Calculated properties

| Formula | Space group | Theory | Calculated band gap [eV] |
|---|---|---|---|
| Fe₃O₅ | C2/c | r2SCAN+U | 0.21 |